Simulation summary

When RbFeCoH6 [P3m1] is calculated with hybrid DFT (HSE06), the calculated minimum direct band gap is 2.98 eV.

When NiHfSe$_{2}$ [P3m1] is calculated with hybrid DFT (HSE06), the calculated minimum direct band gap is 1.05 eV.

We ran hybrid DFT (HSE06) on AgScS$_{2}$ [R-3m] and found that its calculated minimum direct band gap is 2.94 eV.

When AuAsSe [Pca2$_{1}$] is calculated with hybrid DFT (HSE06), the calculated minimum direct band gap is 0.97 eV.